Simulation summary

DFT-HSE06 gives Pb4SnSTe4 in I4/mmm (-2.4% uniaxial strain along [001]) a lattice constant a of 4.542 Å, a lattice constant c of 31.09 Å, a density of 7.718 g/cm³, a mean distance to the nearest neighbour of 3.044 Å, a shortest distance from Sn to its first shell of neighbours of 3.057 Å and a longest distance from Sn to its first shell of neighbours of 3.211 Å.
DFT-r2SCAN predicts that Ag7 Au1 Ca2 P4 in Pm, monoclinic (+1.2% biaxial strain in the (001) plane) has a lattice constant a of 7.977 Å, a lattice constant b of 4.210 Å, a lattice constant c of 7.890 Å, a density of 7.245 g/cm³, a mean distance to the nearest neighbour of 2.603 Å and a shortest distance from P to its first shell of neighbours of 2.454 Å.
DFT-r2SCAN gives O6 Pb1 Sr1 Zr2 in P4/mmm, tetragonal (at 6 GPa) a lattice constant a of 4.109 Å, a lattice constant c of 8.223 Å, a density of 6.856 g/cm³, a mean distance to the nearest neighbour of 2.221 Å and a mean distance from the Zr site to its 6 nearest neighbours of 2.055 Å.
DFT-PBEsol gives Ni6 Sb1 Si1 in P4/mmm, tetragonal a lattice constant a of 3.587 Å, a lattice constant c of 7.099 Å, a density of 9.129 g/cm³ and a mean distance to the nearest neighbour of 2.460 Å.
DFT-r2SCAN gives B1 N2 Sc1 in C2/m, monoclinic (+2% uniaxial strain along [100]) a lattice constant a of 11.37 Å, a lattice constant b of 2.695 Å, a lattice constant c of 5.430 Å, a density of 3.725 g/cm³, a mean distance to the nearest neighbour of 1.659 Å and a shortest distance from N to its first shell of neighbours of 1.420 Å.
DFT-PBEsol predicts that Ca2 Rh3 Zn1 in R3̄m, rhombohedral has a lattice constant a of 5.384 Å, a lattice constant c of 12.42 Å, a density of 7.260 g/cm³ and a mean distance to the nearest neighbour of 2.733 Å.
DFT-r2SCAN predicts that Co2 Cr2 Nb3 V1 in Fmm2, orthorhombic has a lattice constant a of 6.078 Å, a lattice constant b of 6.079 Å, a lattice constant c of 11.91 Å, a density of 8.322 g/cm³ and a mean distance to the nearest neighbour of 2.581 Å.
DFT-r2SCAN predicts that In1 Mg2 Pt2 Zn1 in P4̄m2, tetragonal (at 8 GPa) has a lattice constant a of 4.264 Å, a lattice constant c of 6.062 Å, a density of 9.323 g/cm³, a mean distance to the nearest neighbour of 2.602 Å, a shortest distance from Zn to its first shell of neighbours of 2.573 Å and a longest distance from Zn to its first shell of neighbours of 2.573 Å.